Computed values

HSE06-D3//r2SCAN+rVV10 run on pyridine adsorbed on bare β-Si3N4(10-10), non-dissociative adsorption, θ = 0.76 nm⁻² (remark: not checked against measurements; the gap nearly closes, so it's sensitive to the cell and method; a bond of the surface opens) finished: electronic adsorption energy ΔE_ads, exothermic negative = -2.82 eV
ωB97M-V//r2SCAN+rVV10 run on hexafluoroacetylacetone (enol) adsorbed on fluorinated anatase TiO2(101), with 5.2 terminal F and 5.2 bridging F per nm², non-dissociative adsorption, θ = 0.86 nm⁻² (remark: not checked against measurements) finished: electronic adsorption energy ΔE_ads, exothermic negative = -0.54 eV